compound & system & functional & remark & principal ²⁹Si hyperfine value (smallest in size) [MHz] & principal ²⁹Si hyperfine value (middle in size) [MHz] & principal ²⁹Si hyperfine value (largest in size) [MHz] \\
\hline
4H-SiC & As–Ti defect pair (AsSi–TiSi), 4H polytype, charge 0, spin 1/2, on the hexagonal site of Si and the quasi-cubic site of Si, about Cs symmetry, nucleus: Si with 4 C at 1.85 to 1.91 Å, 2.96 Å from the atom with the most spin, mean of 2 alike & hybrid DFT (HSE06) & the isotropic part lacks core polarization & -9.77 & -10.3 & -12.0 \\